Within r²SCAN+U, with Eu²⁺ and U = 5 eV, EuSiSe3 (P-1) is found to have a position of the lowest empty 4f level by r2SCAN+U of 10.0 eV and a position of the highest filled 4f level by r2SCAN+U of -0.5 eV.
ScCoC2 (P4/nmm) was studied in r²SCAN+rVV10, where its calculated band gap equals 0.00 eV.
Within r²SCAN+rVV10, orthorhombic NaAl2F7 (Pmmn, No. 59) is found to have a bulk modulus of 62 GPa.
hexagonal Zr5Sn3P (P63/mcm, No. 193) was studied in r2SCAN, where its calculated band gap equals 0.00 eV.
Na6OTe2 (Fm-3m) was studied in r²SCAN+rVV10, where its bulk modulus equals 22 GPa.
Within r2SCAN, alpha-PdBi2 is found to have a density of 11.31 g/cm³, an energy above competing phases of 18 meV/atom, a cohesive energy of 3.08 eV/atom and a states at Fermi level of 0.36 per eV per atom. Experiment gives PdBi2 (C2/m) a density of 11.5 g/cm³ (froodite, synthetic, measured).
Within r2SCAN, rhombohedral MgAu4As2 (R-3m, No. 166) is found to have a density of 8.94 g/cm³, an energy above competing phases of 166 meV/atom and a cohesive energy of 3.11 eV/atom.
cubic NaTl2WF6 (Fm-3m, No. 225) was studied in r2SCAN, where its net magnetic moment equals 0.30 μB per atom.
Within r2SCAN, Ta3Ir3Ge2C (P63/mcm) is found to have a calculated band gap of 0.00 eV.
Within r2SCAN, trigonal K2RuO4 (potassium ruthenate) (P-3m1, No. 164) is found to have a formation energy of -1.46 eV per atom.
rhombohedral TlAgO2 (R-3m, No. 166) was studied in r²SCAN+rVV10, where its calculated band gap equals 0.00 eV.
Within r2SCAN, tetragonal Ta4SiH5 (P4/nmm, No. 129) is found to have a volume of 9.8 Å³ per atom.
tetragonal Mn2Fe5Cu (P4/mmm, No. 123) was studied in r2SCAN (remark: the magnetic order is undecided), where its largest atomic moment equals 3.59 μB, its magnetisation equals 0.00 T, its size of the spin polarisation at Fermi level equals 0.0 % and its lead of parallel spins over the best other order equals -7.7 meV per magnetic atom.
orthorhombic Lu2Ni2Al (Immm, No. 71) was studied in r2SCAN, where its calculated band gap equals 0.00 eV.
hexagonal LuBiF6 (P-6, No. 174) was studied in r2SCAN, where its volume equals 13.8 Å³ per atom.
monoclinic Li9Fe5O14 (C2, No. 5) (double counting: following, kelvin: 1200) was studied in PBEsol+DMFT at 1200 K, where its magnetic ions' share of the states at the poorer edge of the gap by DMFT, taken as 0 if there is no gap or a wide band sets it equals 24 %.
TlAlF6 (P-31c) was studied in PBE0, where its formation energy equals -2.78 eV per atom.
orthorhombic CsNaMnI4 (I222, No. 23) was studied in r²SCAN+U+rVV10, where its calculated band gap equals 3.84 eV.
B2 YIr (Pm-3m) (no spin) was studied in r2SCAN, where its density equals 11.71 g/cm³, its cohesive energy equals 6.48 eV/atom and its states at Fermi level equals 0.41 per eV per atom.
Within r2SCAN, RbPt3AuSn4 (Cm) is found to have a volume of 25.2 Å³ per atom.
Within r²SCAN+rVV10, cubic RbTlTe (F-43m, No. 216) is found to have a formation energy of -0.68 eV per atom.
Within r2SCAN, monoclinic Cs2CO3 (cesium carbonate) (P21/c, No. 14) is found to have a density of 4.26 g/cm³ and a cohesive energy of 4.80 eV/atom. Measurements on Cs2CO3 (P21/c) find a density of 4.24 g/cm³.
MgMn5As4 (P-4m2) was studied in r2SCAN (remark: the magnetic order is undecided), where its net magnetic moment equals 0.00 μB per atom.
Within r2SCAN, monoclinic KIrF5 (C2/c, No. 15) is found to have a volume of 15.3 Å³ per atom.